DFT results

crystal  symmetry  theory  states at the Fermi level per eV per atom of its element (Cu 3d)  states at the Fermi level per eV per atom of its element (Ag 4d)  states at the Fermi level per eV per atom of its element (Au 5d)
AgAuCu<sub>2</sub>  #225  DFT-r2SCAN  0.094  0.049  0.073